| compound | space group | system | method | remark | substitution energy E_sub [eV] |
|---|---|---|---|---|---|
| Y2IrPdC | P4/mmm, #123 | Lu dopant on an Y site, 1/12 substitution | mBEEF | doubtful: it includes the strain energy of another functional's geometry | 0.1 |
| CdHg3STe3 | Amm2, #38 | In dopant on a Cd site, 1/4 substitution | DFT-HSE06 | - | 0.7 |
| Ga3Al3B2P8 | R3m, #160 | As dopant on a P site (site 1 of 8), 1/24 substitution | DFT-r2SCAN | - | 0.0 |
| BiRu3O6 | R3, #146 | Pb dopant on a Ru site (site 2 of 3), 1/9 substitution | DFT-HSE06 | doubtful: it includes the strain energy of another functional's geometry | 0.6 |